formula	system	theory	remark	result
aqueous Sn-O scission with HF$_{2}$⁻ as the etching species (SnF$_{3}$-OSn(OH)$_{3}$ cluster for SnO$_{2}$)	plus 3 explicit H2O, etchant conc. 1 M, route beginning with attachment of the incoming group to the metal	ωB97M-V/SMD//B3LYP-D4	this method missed its lab check; includes the metal's uptake of water; the metal may hold too few waters; forms with a further bridge, which can be much lower, were left out	electronic complexation energy (reactant complex minus separated reactants) -249.5 kJ mol⁻¹; ΔE$_{el}$(separated reactants → TS1, Sn–F formation + H transfer) -196.5 kJ mol⁻¹; relative electronic energy of IM1 with the bond uncleaved and a new non-water group on the metal center (separated reactants as zero) -290.5 kJ mol⁻¹; electronic energy of the second transition state relative to the separated reactants (Sn-F forms, Sn-O breaks and H transfer) -229.2 kJ/mol; electronic energy of the second intermediate (bond intact, new non-water ligand on the metal) relative to separated reactants -318.1 kJ mol⁻¹; E$_{elec}$(TS3, Sn–O cleavage) − ΣE_elec(isolated reactants) -233.8 kJ mol⁻¹
the aqueous cleavage of the Si-N bond of SiF3-NHSiH3 (a cluster model of silicon nitride) by OH⁻	6 further explicit waters, etchant at 1 mol/L, associative path	ωB97M-V/SMD//B3LYP-D4	this method missed its lab check	electronic complexation energy (reactant complex minus separated reactants) -50.6 kJ mol⁻¹; ΔE$_{el}$(separated reactants → TS1, Si–O formation + H transfer) -21.9 kJ mol⁻¹; relative electronic energy of the first intermediate (adduct, separated reactants = 0) -155.4 kJ mol⁻¹; electronic energy change from the separated reactants to the second transition state, in which a new Si–O bond is formed -92.2 kJ mol⁻¹; E$_{el}$(INT2, adduct) − E$_{el}$(separated reactants) -108.1 kJ mol⁻¹; relative electronic energy of TS3 (transfer of 2 H, separated reactants = 0) -75.5 kJ mol⁻¹
aqueous oxidation of the Si-H bond of Si-H on the dimer of a nine-atom cage cut from Si(100) and capped with H (a cluster model of silicon) by H2SO5	extra explicit H2O: 3, etchant: 1 M and preassociated, oxidation: single-step	ωB97M-V/SMD//B3LYP-D4	this method missed its lab check	electronic complexation energy (reactant complex minus separated reactants) -23.3 kJ mol⁻¹; electronic energy of the post-reaction complex with respect to the separated reactants -456.2 kJ mol⁻¹
aqueous cleavage of the Si-O bond of Si(CH3)2(OH)-OH (a cluster model of a low-k organosilicate) by OH⁻	3 additional explicit water molecules, 1 M etchant, associative mechanism	ωB97M-V/SMD//B3LYP-D4	this method missed its lab check	electronic complexation energy (reactant complex minus separated reactants) -64.8 kJ mol⁻¹; electronic energy ΔE of the first TS (formation of the silicon-oxygen bond) with the isolated reactants as zero -8.4 kJ mol⁻¹; electronic energy ΔE of the addition intermediate referenced to the free reactants -26.9 kJ mol⁻¹; electronic energy change from the isolated reactants to transition state 2 (Si-O bond dissociation) -10.2 kJ mol⁻¹; electronic energy of the post-reaction complex with respect to the separated reactants -60.7 kJ mol⁻¹